{"formula": "first transition state in the aqueous cleavage of the Si-O bond of SiH(OH)2-OSiH3 (a cluster model of hydrogen silsesquioxane) by OH⁻", "case": "3 further explicit waters, etchant at 1 mol/L, associative path; at this point: Si-O forms", "xc": "ωB97M-V/SMD//B3LYP-D4", "Si-O Wiberg bond order (bond to the leaving group)": 0.64, "intrinsic atomic orbital charge on the central Si [e]": 1.64, "intrinsic atomic orbital charge on the leaving O [e]": -1.04, "Si-O Wiberg bond order (forming bond)": 0.19}